When a neutral Li vacancy (site 2 of 3) in Li5HF4 (R-3m) (40-atom cell) is calculated with r²SCAN+rVV10, the total spin moment ms of the cell is 1 μB and the maximum spin magnetic moment on a single atom is 0.250 μB.